crystal; system; method; remark; In 3d5/2 BE shift from the substrate signal [eV]; In 3d5/2 XPS shift due to initial-state effects, measured from the substrate's own peak [eV]; In 3d5/2 XPS shift due to final-state effects, measured from the substrate's own peak [eV]
bare (111) surface of cubic bixbyite In2O3; "surface In atom (bonded to 5 O, and to F of the adsorbate; 1.0 Å below the adsorbate-free surface's top heavy atom; one of 4 alike) beside reacted NF3 (split into NO (with O from the slab, on O) and 3 × F (on In)), coverage 0.56 per nm²"; r²SCAN ΔSCF on r²SCAN+rVV10 geometries; "its lab check passed, but had no case like this; other products may be lower"; 0.35; 0.15; 0.20